compound & space group & method & result \\
\hline
Pt6PdNi5 & Cmmm, orthorhombic & r2SCAN & mean Bader effective charge Q_B of Ni 0.45 e; mean Bader effective charge Q_B of Pd 0.03 e; mean Bader effective charge Q_B of Pt -0.38 e \\
Pd2GeO6 & Pnnm, orthorhombic & r2SCAN & mean Bader effective charge Q_B of Pd 1.55 e; mean Bader effective charge Q_B of Ge 2.51 e; mean Bader effective charge Q_B of O -0.93 e \\
Rh5HfAs & P4/mmm, tetragonal & r2SCAN & mean Bader effective charge Q_B of Hf 1.82 e; mean Bader effective charge Q_B of Rh -0.38 e; mean Bader effective charge Q_B of As 0.08 e \\
MgZr3Co8 & R3m & r2SCAN & mean Bader effective charge Q_B of Mg 1.56 e; mean Bader effective charge Q_B of Zr 1.42 e; mean Bader effective charge Q_B of Co -0.73 e \\
GaInPt6Ba2 & R-3m, rhombohedral & r2SCAN & mean Bader effective charge Q_B of Ba 1.40 e; mean Bader effective charge Q_B of Pt -0.70 e; mean Bader effective charge Q_B of In 0.69 e; mean Bader effective charge Q_B of Ga 0.70 e \\
Nb2BaNa2O7 & Imm2, orthorhombic & r2SCAN & mean Bader effective charge Q_B of Na 0.87 e; mean Bader effective charge Q_B of Ba 1.59 e; mean Bader effective charge Q_B of Nb 2.82 e; mean Bader effective charge Q_B of O -1.28 e \\
Sn5Ni2Sc4 & P2/m, monoclinic & r2SCAN & mean Bader effective charge Q_B of Sc 1.47 e; mean Bader effective charge Q_B of Ni -1.24 e; mean Bader effective charge Q_B of Sn -0.68 e \\
Hg2Sb2O7 & Fd-3m & r2SCAN & mean Bader effective charge Q_B of Hg 1.14 e; mean Bader effective charge Q_B of Sb 3.15 e; mean Bader effective charge Q_B of O -1.22 e \\
HgTeI & C2/m & r2SCAN+rVV10 & mean Bader effective charge Q_B of Hg 0.29 e; mean Bader effective charge Q_B of Te 0.04 e; mean Bader effective charge Q_B of I -0.33 e \\
C32H28CaO14PbS4 & C2/m, monoclinic & r2SCAN+rVV10 & mean Bader effective charge Q_B of Ca 1.67 e; mean Bader effective charge Q_B of Pb 1.45 e; mean Bader effective charge Q_B of H 0.10 e; mean Bader effective charge Q_B of C 0.15 e; mean Bader effective charge Q_B of O -1.32 e; mean Bader effective charge Q_B of S 1.96 e \\
InVRh2 & P4/mmm, tetragonal & r2SCAN & mean Bader effective charge Q_B of Rh -0.86 e; mean Bader effective charge Q_B of V 1.19 e; mean Bader effective charge Q_B of In 0.54 e \\
Ru5Ta4Hf & P4/mmm, tetragonal & r2SCAN & mean Bader effective charge Q_B of Hf 1.51 e; mean Bader effective charge Q_B of Ta 1.21 e; mean Bader effective charge Q_B of Ru -1.27 e \\
C6H13Cl2NO & P-1, triclinic & r2SCAN+rVV10 & mean Bader effective charge Q_B of C 0.30 e; mean Bader effective charge Q_B of H 0.11 e; mean Bader effective charge Q_B of O -1.12 e; mean Bader effective charge Q_B of N -1.09 e; mean Bader effective charge Q_B of Cl -0.54 e \\
NiRuF6 & R-3 & r2SCAN+U & mean Bader effective charge Q_B of Ni 1.55 e; mean Bader effective charge Q_B of Ru 2.24 e; mean Bader effective charge Q_B of F -0.63 e \\
TlRb2CsBr4 & P2/m, monoclinic & r2SCAN+rVV10 & mean Bader effective charge Q_B of Cs 0.82 e; mean Bader effective charge Q_B of Rb 0.84 e; mean Bader effective charge Q_B of Tl 0.68 e; mean Bader effective charge Q_B of Br -0.80 e \\
Ta4Hf2C3As3 & C2/c, monoclinic & r2SCAN & mean Bader effective charge Q_B of Hf 1.81 e; mean Bader effective charge Q_B of Ta 1.60 e; mean Bader effective charge Q_B of C -2.06 e; mean Bader effective charge Q_B of As -1.29 e \\
BiCaNaF6 & P3, trigonal & r2SCAN & mean Bader effective charge Q_B of Na 0.91 e; mean Bader effective charge Q_B of Ca 1.70 e; mean Bader effective charge Q_B of Bi 2.27 e; mean Bader effective charge Q_B of F -0.81 e \\
YMg2Zn10 & Fmmm & r2SCAN & mean Bader effective charge Q_B of Y 1.59 e; mean Bader effective charge Q_B of Mg 1.50 e; mean Bader effective charge Q_B of Zn -0.46 e \\
Cu2BiO4 & I41/a, tetragonal & r2SCAN & mean Bader effective charge Q_B of Bi 2.00 e; mean Bader effective charge Q_B of Cu 1.19 e; mean Bader effective charge Q_B of O -1.09 e \\
Zr3C2 & P-3m1, trigonal & r2SCAN & mean Bader effective charge Q_B of Zr 1.45 e; mean Bader effective charge Q_B of C -2.17 e \\
Pt2MoV & P4/mmm, tetragonal & r2SCAN & mean Bader effective charge Q_B of V 1.15 e; mean Bader effective charge Q_B of Mo 0.71 e; mean Bader effective charge Q_B of Pt -0.93 e \\
AlMn8Hf3 & Cm, monoclinic & r2SCAN & mean Bader effective charge Q_B of Hf 1.20 e; mean Bader effective charge Q_B of Mn -0.49 e; mean Bader effective charge Q_B of Al 0.35 e \\
ZrSrAs2 & R3m, rhombohedral & r2SCAN+rVV10 & mean Bader effective charge Q_B of Sr 1.38 e; mean Bader effective charge Q_B of Zr 1.83 e; mean Bader effective charge Q_B of As -1.60 e \\
Mg2BaF6 & P4/mmm, tetragonal & r2SCAN & mean Bader effective charge Q_B of Ba 1.71 e; mean Bader effective charge Q_B of Mg 1.80 e; mean Bader effective charge Q_B of F -0.88 e \\
RhNa2KBr6 & R3, rhombohedral & r2SCAN+rVV10 & mean Bader effective charge Q_B of K 0.84 e; mean Bader effective charge Q_B of Na 0.87 e; mean Bader effective charge Q_B of Rh 0.77 e; mean Bader effective charge Q_B of Br -0.56 e \\
Ba2AuSi3 & Fmmm & r2SCAN & mean Bader effective charge Q_B of Ba 1.26 e; mean Bader effective charge Q_B of Au -1.11 e; mean Bader effective charge Q_B of Si -0.47 e \\
MnZrB4 & Pbam, orthorhombic & r2SCAN & mean Bader effective charge Q_B of Zr 1.84 e; mean Bader effective charge Q_B of Mn 0.65 e; mean Bader effective charge Q_B of B -0.62 e \\
AuBa2At & R-3m, rhombohedral & r2SCAN+rVV10 & mean Bader effective charge Q_B of Ba 1.24 e; mean Bader effective charge Q_B of Au -1.62 e; mean Bader effective charge Q_B of At -0.85 e \\
Au2Sr3 & R-3, rhombohedral & r2SCAN & mean Bader effective charge Q_B of Sr 1.22 e; mean Bader effective charge Q_B of Au -1.83 e \\
PdAgBr5 & C2/c, monoclinic & r2SCAN+rVV10 & mean Bader effective charge Q_B of Ag 0.64 e; mean Bader effective charge Q_B of Pd 0.62 e; mean Bader effective charge Q_B of Br -0.25 e \\
Sn6Au3La2 & Cmcm, orthorhombic & r2SCAN & mean Bader effective charge Q_B of La 1.52 e; mean Bader effective charge Q_B of Au -0.96 e; mean Bader effective charge Q_B of Sn -0.03 e \\
MoTi4C4N & R-3m, rhombohedral & r2SCAN & mean Bader effective charge Q_B of Ti 1.81 e; mean Bader effective charge Q_B of Mo 1.54 e; mean Bader effective charge Q_B of C -1.76 e; mean Bader effective charge Q_B of N -1.76 e \\